Simulation summary

Crystal	Case	Method	Remark	Quadrupole coupling C_Q of ¹⁷O [MHz]
amorphous multicomponent oxide with In, Ga and Zn cations in a mole ratio of 1:1:4	O atom (bonded to 1 In and 3 Zn; 3.37 Å from the defect) at an O vacancy (charge +2; the missing O was bonded to 1 In and 3 Zn; nearest metals In at 1.6 Å, Zn at 2.5 Å, Zn at 2.5 Å, Zn at 2.7 Å and Ga at 3.0 Å)	HSE06 on r2SCAN geometries	such values missed their lab check; a learned potential made the glass	3.62
amorphous InGaZnO4 of low density (5.24 g/cm³)	O atom (bonded to 2 In and 1 Zn; to 2 In and 2 Zn without the defect; 2.71 Å from the defect) at interstitial H (charge -1; as a hydroxyl; nearest metals Ga at 2.4 Å, Zn at 2.5 Å, Ga at 2.6 Å, Zn at 2.6 Å and Zn at 3.0 Å)	LAK on r2SCAN geometries	such values missed their lab check; a learned potential made the glass; metals trap two of the electrons, and in HSE06 such forms are almost never as stable as charge +1; includes a lasting rearrangement of the glass	3.69
amorphous indium gallium oxide with an atomic In:Ga ratio of 2:1	O atom (bonded to 2 In and 2 Ga at 1.83 to 2.50 Å), melt-quench model no. 2, without defects	r2SCAN with semicore states	such values missed their lab check; a learned potential made the glass	-3.13
amorphous multicomponent oxide with In, Ga and Zn cations in a mole ratio of 1:2:1	O atom (bonded to 3 In and 1 Ga; 2.61 Å from the defect) at an O vacancy (charge 0; the missing O was bonded to 3 In; nearest metals In at 1.8 Å, In at 2.0 Å, In at 2.6 Å, Ga at 3.4 Å and Ga at 4.0 Å)	LAK on r2SCAN geometries	such values missed their lab check; a learned potential made the glass; includes a lasting rearrangement of the glass	-2.94